Simulation summary

crystal  space group  case  functional  remark  result
Na2PbSnCl6  R3  -  DFT-LDA  -  formation energy per atom -1.5 eV per atom
Ba2SSe  P4/mmm  -  GGA-PBEsol  -  calculated bandgap energy 1.9 eV
Rb₂LiOCl  P4/mmm  -  GGA-PBEsol  -  conduction-band effective mass 0.40 m0
LiHg₂TlSeS₃  Cm  -  r2SCAN meta-GGA  -  calculated bandgap energy 0.6 eV
LiLaAg₂  R3̄m  -  HSE06 hybrid DFT  -  frequency of the lowest Γ-point optical mode (negative values denote imaginary frequencies) 91.03 cm-1
In4Se5S  Pm  -  GGA-PBEsol  -  calculated E_g^dir 0.740 eV
hcp Cd  P63/mmc  -  HSE06 hybrid DFT  doubtful  DOS near E_F (about ±0.2 eV) 0.176 states/eV per atom; mean magnitude of the group velocity on the Fermi surface 15.76 10⁵ m/s
Zn₆SeTe₅  R3  -  MACE-MPA-0+D3(BJ) (machine-learned potential)  -  elastic tensor component C44 16.59 GPa; Voigt-Reuss-Hill Poisson ratio ν_VRH 0.328; aggregate compressional wave velocity V_P 3.774 km/s; transverse acoustic velocity v_T in polycrystalline form 1.908 km/s; θ_D from the mean sound velocity 210.8 K
BiAsTe₂S  P2/m  -  MS1  -  conduction-band effective mass 0.09 m0
MnO  P6₃mc  cell parameters taken from CdO  PBEsol+DMFT  -  largest local d moment surviving at long times in the paramagnet 4.883 Bohr magnetons; largest equal-time local magnetic moment of any d shell 4.895 Bohr magnetons
MgSnPBi  I2₁2₁2₁  -  r2SCAN meta-GGA  -  formation energy per atom -0.2 eV per atom
Cd2ZnTe3  P3m1  +0.5% biaxial strain in the (0001) plane  HSE06 hybrid DFT  -  frequency of the lowest Γ-point optical mode (negative values denote imaginary frequencies) 29.38 cm-1
Mg2AsSbO6  R-3  -  HSE06 hybrid DFT  -  conduction-band effective mass 0.42 m0
Hf₂NbAlC₄  Pmmm  -  HSE06 hybrid DFT  -  formation energy per atom -0.5 eV per atom
Ba4AgZn  P4/mmm  -  PET-OMat-S (machine-learned potential)  without LO-TO splitting  maximum zone-center phonon frequency (no LO-TO splitting) 92 cm-1
K₂Li₄AsSb  Pmm2  -  GGA-PBEsol  -  m_h* (harmonic average over directions) 0.346 m0; Hill-averaged shear modulus G_H 12.33 GPa; isotropic Young's modulus in the Voigt–Reuss–Hill (VRH) scheme 30.48 GPa; Voigt-Reuss-Hill Poisson ratio ν_VRH 0.236; aggregate compressional wave velocity V_P 3.757 km/s
LuInS₂  P6₃/mmc  -  rev-vdW-DF2  doubtful: it includes the strain energy of another functional's geometry  formation energy per atom -1.6 eV per atom
Ca₄Ag₃AuP₄  Imm2  -  SevenNet-l3i5 (machine-learned potential)  -  formation energy per atom -0.8 eV per atom
Pb₃Cd₂SeTe₄  R3̄m  -  DFT-LDA  -  volume 29 Å^3/atom
Sn₂Pb₃Si₃  Cmm2  (001)-plane biaxial strain: +1%, cell clamped out of plane  r2SCAN+rVV10  -  DOS near E_F (about ±0.2 eV) 0.127 states/eV per atom
ZrNbSn  I4/mmm  (110)-plane biaxial strain: +3%, cell clamped out of plane  r2SCAN meta-GGA  without LO-TO splitting  maximum zone-center phonon frequency (no LO-TO splitting) 221 cm-1
BaZn₃Ga  I4mm  -  AM05  -  calculated bandgap energy 0.0 eV
Tl2Ga2AlSb5  R3m  -  GGA-PBEsol  -  frequency of the lowest Γ-point optical mode (negative values denote imaginary frequencies) 19.89 cm-1
MoRh₂Al  P4/mmm  -  PET-OMAD-S (machine-learned potential)  without LO-TO splitting  maximum zone-center phonon frequency (no LO-TO splitting) 341 cm-1